[PBEsol ΔSCF on r2SCAN geometries] alpha-quartz SiO2 (space group P3221), C on Si's site next to interstitial Li, charge +1, atom: Li with 4 O at 1.95 to 2.03 Å and 1 C at 2.50 Å, part of the defect (remark: such values missed their lab check, which had only other elements): Li 1s binding energy minus that of interstitial lithium in charge state +1 = 0.05 eV
[r2SCAN ΔSCF] InGaZnO4 (space group P2/m), Hf_In-Li_Zn associate, Ga and Zn ordered in rows, charge 0, on the In site with 6 O at 2.17 to 2.23 Å, atom: Li with 5 O at 1.97 to 2.28 Å, part of the defect (remark: such values missed their lab check, which had only other elements): Li 1s binding energy minus that of lithium substituting for zinc in charge state -1 = 0.42 eV, initial-state contribution to the Li 1s core-level shift relative to substitutional Li on the Zn site in charge state -1 = 0.41 eV, final-state component of the Li 1s CLS (vs. Li_Zn with q = -1) = 0.01 eV
[r2SCAN ΔSCF] wurtzite ZnO (space group P63mc), interstitial Li, charge +1, atom: Li with 3 O at 1.92 Å and 6 Zn at 2.40 to 2.48 Å, part of the defect (remark: such values missed their lab check, which had only other elements): Li 1s binding energy minus that of lithium substituting for zinc in charge state -1 = 2.65 eV, initial-state contribution to the Li 1s core-level shift relative to substitutional Li on the Zn site in charge state -1 = 3.06 eV, final-state component of the Li 1s CLS (vs. Li_Zn with q = -1) = -0.41 eV
[r2SCAN ΔSCF] diamond cubic Si, Zn_Si-Li_i associate, charge -1, atom: Li with 1 Zn at 2.33 Å and 9 Si at 2.50 to 2.82 Å, part of the defect (remark: such values missed their lab check, which had only other elements; one k-point can split like atoms by about 0.3 eV): Li 1s binding energy minus that of interstitial lithium in charge state +1 = -1.17 eV, initial-state contribution to the Li 1s core-level shift relative to interstitial Li in charge state +1 = -1.17 eV, final-state relaxation contribution to the Li 1s BE shift (reference: Li interstitial at charge +1) = 0.00 eV